DFT results

Q: What does optPBE-vdW give for TiPtS$_{3}$Se [P3m1]?
A: The incompressibility is 39 GPa.

Task: estimate the DFT-PBEsol result for InScGe$_{2}$O$_{7}$ [C2].
Answer: min. optical phonon freq. at Γ (imag. as negative) 13.45 cm⁻¹, average high-frequency dielectric constant 3.937 and directionally averaged long-wavelength refractive index 1.984